crystal, space group, system, functional, result
orthorhombic PtSeO4, "Cmcm, #63", under 2.5 GPa pressure, LDA, hole effective mass (harmonic mean over directions) 1.766 m_0
rhombohedral CdScSbS, "R3m, #160", -, MACE-MPA-0 (machine-learned potential), modulus of rigidity (Hill average) 7.85 GPa; isotropic Young's modulus in the Voigt–Reuss–Hill (VRH) scheme 21.83 GPa; C11 42.70 GPa; C12 26.51 GPa; C13 27.79 GPa; C33 51.76 GPa